Calculated properties

[rev-vdW-DF2] the reaction Mo(PhMe)2* → Mo(cyclo[C(CH2)CHCHCHCHCH])(PhMe)* + H* on Mo(110) precovered with 9.1 O per nm², 1.75 nm² cell (remark: this method missed its lab check on clean surfaces' barriers; the barrier may be too high, as the path starts above the reactants' lowest state; the layer rearranges into a higher form than its reference, and a lower one may exist; it binds differently on the clean surface; the clean surface's cell may differ in width): transition-state destabilization relative to the clean surface, both energies referenced to the gas (positive = less stable) = 1.16 eV